Calculated properties

r²SCAN+rVV10 gives Cr (110) deposited on YAlO3 (010) an interface spacing of 1.52 angstrom.
r²SCAN+rVV10 gives Ta (110) deposited on BaO-terminated BaZrO3 (001) an interface spacing of 2.44 angstrom.
r²SCAN+rVV10 predicts that Pt (001) deposited on quartz-structured SiO2 (0001) has an interface spacing of 3.00 angstrom.
r²SCAN+rVV10 gives La(111) on Sr-ended SrHfO3(010) (orthorhombic perovskite structure) an interface spacing of 2.91 angstrom.
r²SCAN+rVV10 gives Cu(001) on AlF3(11−20) (rhombohedral trifluoride structure) an interface spacing of 2.40 angstrom.
r²SCAN+rVV10 gives Ru (0001) deposited on CaO (001) an interface spacing of 2.57 angstrom.
r²SCAN+rVV10 predicts that Ir (001) deposited on tetragonal zirconia-structured ZrO2 (101) has an interface spacing of 1.56 angstrom.
r²SCAN+rVV10 predicts that Pt (001) deposited on PbF2 (111) has an interface spacing of 2.07 angstrom.
r²SCAN+rVV10 predicts that Pd (001) deposited on CaSnO3 (001) has an interface spacing of 1.59 angstrom.
r²SCAN+rVV10 predicts that CuZn (110) deposited on YAlO3 (001) has an interface spacing of 1.97 angstrom.
r²SCAN+rVV10 predicts that Ag (111) deposited on corundum-structured Ga2O3 (0001) has an interface spacing of 2.20 angstrom.
r²SCAN+rVV10 predicts that Ag (111) deposited on Sr-terminated SrHfO3 (010) has an interface spacing of 2.69 angstrom.
r²SCAN+rVV10 gives Cd(0001) on PbWO4(001) (scheelite structure) an interface spacing of 2.73 angstrom.
r²SCAN+rVV10 predicts that Pd (001) deposited on β-gallia-structured Ga2O3 (100) has an interface spacing of 2.26 angstrom.
r²SCAN+rVV10 predicts that Au(111) on BeO(10−10) (wurtzite structure) has an interface spacing of 2.69 angstrom.
r²SCAN+rVV10 gives Ag (111) deposited on TiC (110) an interface spacing of 2.12 angstrom.